Computed values

[PBE] tungsten phosphide WP (#186): average DOS within approximately ±0.2 eV of the Fermi level = 0.650 states/eV per atom, ⟨v_F⟩ = 4.596 10⁵ m/s, ΔE relative to the WC-type structure = 535.7 meV per atom
[PBEsol] cobalt nickel silicide Co₂NiSi₆ (#164), sheared by +1.8% between the [11̄00] and [112̄0] axes: average DOS within approximately ±0.2 eV of the Fermi level = 0.236 states/eV per atom
[PBE] cesium silver fluoride CsAgF₃ (#140), under biaxial strain of -3.6% in the (100) plane: average DOS within approximately ±0.2 eV of the Fermi level = 0.202 states/eV per atom, strain-induced change in total energy = 13.13 meV per atom, ⟨σ_∥⟩ (tension positive) = -3.188 GPa
[PBEsol] C15 ScNi₂: average DOS within approximately ±0.2 eV of the Fermi level = 0.715 states/eV per atom